DFT results

the gas-phase reaction Si5H12 + NH3 → Si(SiH3)3(NH2) + SiH4 was studied in r2SCAN-D4//PBE0-D3(BJ) (remark: not checked against measurements), where its ΔH_rxn at 298 K equals -7.3 kJ mol⁻¹.

Within PBE0-D3(BJ), the gas-phase reaction Ir(cod)Cp → Ir(cod) + Cp (cod: 1,5-cyclooctadiene) (remark: not checked against measurements) is found to have a Δ_rH(298 K) of 468.4 kJ mol⁻¹ and a reaction entropy ΔS at T = 298 K and p = 1 bar of 212 J/(mol K).

the gas-phase reaction SiMe3(NMe2) + NH3 → SiMe3(NH2) + HNMe2 was studied in ωB97M(2)//PBE0-D3(BJ) (remark: not checked against measurements), where its ΔH_rxn at 298 K equals 1.5 kJ mol⁻¹.

Within r2SCAN-D4//PBE0-D3(BJ), the gas-phase reaction ZrCl3(NiPr2) → ZrHCl3 + iPrN=CMe2 (remark: not checked against measurements) is found to have a ΔH_rxn at 298 K of 218.8 kJ mol⁻¹.